- YBi₃Mo₄N₁₂ (space group #5): HSE06 hybrid DFT volume 15.8 Å³/atom